Simulation summary

According to PBEsol, NiPdSi in P4/nmm has a resistivity times mean free path, ρλ (in the basal plane) of 24.51 10⁻¹⁶ Ω m², a resistivity times mean free path, ρλ (along c) of 31.01 10⁻¹⁶ Ω m², a Poisson's ratio (Hill average) of 0.339, a longitudinal speed of sound in a polycrystal of 5.986 km/s, a transverse speed of sound in a polycrystal of 2.957 km/s and an elastic Debye temperature of 426.7 K.

According to SOGGA, NNb2 in R-3m has a resistivity times mean free path, ρλ (in the basal plane) of 8.986 10⁻¹⁶ Ω m² and a resistivity times mean free path, ρλ (along c) of 7.994 10⁻¹⁶ Ω m².

According to r²SCAN, BaCuLa2 in P4mm has a resistivity times mean free path, ρλ (in the basal plane) of 16.07 10⁻¹⁶ Ω m² and a resistivity times mean free path, ρλ (along c) of 18.02 10⁻¹⁶ Ω m².

At the r²SCAN level, AlNZr2 in R3m shows a resistivity times mean free path, ρλ (in the basal plane) of 14.54 10⁻¹⁶ Ω m² and a resistivity times mean free path, ρλ (along c) of 23.82 10⁻¹⁶ Ω m².

According to r²SCAN, AuScY in I4mm has a resistivity times mean free path, ρλ (in the basal plane) of 14.95 10⁻¹⁶ Ω m² and a resistivity times mean free path, ρλ (along c) of 19.47 10⁻¹⁶ Ω m².

At the r²SCAN level, PtPd3 in P-6m2 shows a resistivity times mean free path, ρλ (in the basal plane) of 4.045 10⁻¹⁶ Ω m² and a resistivity times mean free path, ρλ (along c) of 8.371 10⁻¹⁶ Ω m².

According to PBEsol, SrAu2AgAl2 in P-3m1 has a resistivity times mean free path, ρλ (in the basal plane) of 12.11 10⁻¹⁶ Ω m², a resistivity times mean free path, ρλ (along c) of 82.20 10⁻¹⁶ Ω m², a Poisson's ratio (Hill average) of 0.296, a longitudinal speed of sound in a polycrystal of 3.771 km/s, a transverse speed of sound in a polycrystal of 2.031 km/s and an elastic Debye temperature of 246.0 K.

According to PBEsol, GeLuZr in P4/nmm has a resistivity times mean free path, ρλ (in the basal plane) of 14.34 10⁻¹⁶ Ω m², a resistivity times mean free path, ρλ (along c) of 27.48 10⁻¹⁶ Ω m², a Poisson's ratio (Hill average) of 0.282, a longitudinal speed of sound in a polycrystal of 4.219 km/s, a transverse speed of sound in a polycrystal of 2.325 km/s and an elastic Debye temperature of 277.8 K.